DFT results

Q: What does WC give for RhCuTe<sub>4</sub> (P2/m, No. 10)?
A: The density of states within about 0.4 eV of the Fermi level is 0.463 states/eV per atom.

Task: estimate the HSE06 hybrid DFT result for Ag<sub>4</sub>SnSb (P4mm, No. 99).
Answer: density of states within about 0.4 eV of the Fermi level 0.272 states/eV per atom

Q: What does DFT (PBEsol) give for ordered InSn<sub>0.5</sub>Ge<sub>0.5</sub>Bi (Pm, No. 6)?
A: The density of states within about 0.4 eV of the Fermi level is 0.532 states/eV per atom, the highest zone-centre vibration of the computed cell is 113.7 cm⁻¹ and the energy of mixing from InSnBi and InGeBi in the I4mm structure is 14.54 meV/atom.

Task: estimate the SCAN+rVV10 result for Ca<sub>2</sub>Os<sub>2</sub>SiGeC (Cm, No. 8).
Answer: density of states within about 0.4 eV of the Fermi level 0.332 states/eV per atom and energy of mixing from Ca2Os2Ge2C and Ca2Os2Si2C in the C2/m structure -0.313 meV/atom

Task: estimate the DFT (PBEsol) result for ordered PtSi<sub>0.75</sub>Ge<sub>1.25</sub> (P-43m, No. 215).
Answer: density of states within about 0.4 eV of the Fermi level 0.368 states/eV per atom and highest zone-centre vibration of the computed cell 307.7 cm⁻¹

Q: What does DFT (PBEsol) give for Sc<sub>6</sub>Se<sub>3</sub>Te<sub>2</sub>O (C2/m, No. 12)?
A: The density of states within about 0.4 eV of the Fermi level is 0.541 states/eV per atom, the shear modulus (Hill average) is 39.79 GPa, the Young's modulus (Hill average) is 102.2 GPa, the highest zone-centre vibration of the computed cell is 361.8 cm⁻¹, the energy of mixing from Sc2SeTe and Sc2SeO in the R-3m structure is 86.94 meV/atom and the Poisson's ratio (Hill average) is 0.285.

Task: estimate the r²SCAN+SOC result for V<sub>2</sub>TaWGe<sub>8</sub> (P-1, No. 2).
Answer: density of states within about 0.4 eV of the Fermi level 0.338 states/eV per atom and energy of mixing from VTaGe4 and VWGe4 in the C2/m structure -1.342 meV/atom

Task: estimate the HISS result for V<sub>2</sub>CrMo<sub>2</sub> (I4mm, No. 107).
Answer: density of states within about 0.4 eV of the Fermi level 0.524 states/eV per atom and energy of mixing from V2Cr3 and V2Mo3 in the I4/mmm structure 22.41 meV/atom

Q: What does r²SCAN+SOC give for Nb9Fe2Ru (C2/m)?
A: The density of states within about 0.4 eV of the Fermi level is 0.684 states/eV per atom.

Task: estimate the DFT (PBEsol) result for HfMoN<sub>2</sub> (P-6m2, No. 187).
Answer: density of states within about 0.4 eV of the Fermi level 0.447 states/eV per atom and highest zone-centre vibration of the computed cell 625.2 cm⁻¹

Task: estimate the DFT-LDA result for Ta<sub>2</sub>NbRu<sub>6</sub>Pt<sub>3</sub> (C2/m, No. 12).
Answer: density of states within about 0.4 eV of the Fermi level 0.749 states/eV per atom

Task: estimate the HSE06 hybrid DFT result for Hf3Au6Zn2Ga (Immm).
Answer: density of states within about 0.4 eV of the Fermi level 0.262 states/eV per atom

Q: What does DFT (PBEsol) give for Ta2VCo (Immm)?
A: The density of states within about 0.4 eV of the Fermi level is 0.965 states/eV per atom, the spin polarisation near the Fermi level is 8.19 %, the highest zone-centre vibration of the computed cell is 281.2 cm⁻¹ and the largest spin moment on one atom is 0.416 μB.

Task: estimate the r2SCAN meta-GGA result for Pd<sub>3</sub>CuAg<sub>2</sub>O<sub>6</sub> (P2/m, No. 10).
Answer: density of states within about 0.4 eV of the Fermi level 0.401 states/eV per atom

Q: What does optB88-vdW give for In<sub>2</sub>AlN<sub>2</sub>P (P3m1, No. 156)?
A: The density of states within about 0.4 eV of the Fermi level is 0.063 states/eV per atom.

Q: What does r2SCAN meta-GGA give for In<sub>2</sub>Al<sub>5</sub>N<sub>4</sub>As<sub>3</sub> (R3m, No. 160)?
A: The density of states within about 0.4 eV of the Fermi level is 0.191 states/eV per atom.

Q: What does GAM give for HfNbTa2Ge2 (Cmcm)?
A: The density of states within about 0.4 eV of the Fermi level is 0.472 states/eV per atom.

Q: What does DFT-LDA give for CrAu<sub>5</sub> (Cmmm, No. 65) (biaxially strained by -2.25% in the (001) plane)?
A: The density of states within about 0.4 eV of the Fermi level is 0.468 states/eV per atom and the largest spin moment on one atom is 3.549 μB.

Task: estimate the DFT-LDA result for Mo<sub>2</sub>RuIr<sub>5</sub>Al<sub>4</sub> (I4/mmm, No. 139) (+1.6% uniaxial deformation along [100], cell otherwise fixed).
Answer: density of states within about 0.4 eV of the Fermi level 0.334 states/eV per atom

Task: estimate the r2SCAN meta-GGA result for ZrZnAl<sub>2</sub> (Cmmm, No. 65).
Answer: density of states within about 0.4 eV of the Fermi level 0.248 states/eV per atom and highest zone-centre vibration of the computed cell 348.9 cm⁻¹

Task: estimate the r2SCAN meta-GGA result for IrPt4 (I4/m).
Answer: density of states within about 0.4 eV of the Fermi level 1.334 states/eV per atom

Task: estimate the vdW-DF3-opt2 result for TaGa<sub>2</sub> (P4/mmm, No. 123).
Answer: density of states within about 0.4 eV of the Fermi level 0.539 states/eV per atom

Q: What does DFT-LDA give for LiMgAu2 (Cmmm)?
A: The density of states within about 0.4 eV of the Fermi level is 0.272 states/eV per atom.

Q: What does r²SCAN+SOC give for ordered Hf<sub>0.8</sub>Zr<sub>0.2</sub>S<sub>1.8</sub>Te<sub>0.2</sub> (P3m1, No. 156)?
A: The density of states within about 0.4 eV of the Fermi level is 0.172 states/eV per atom.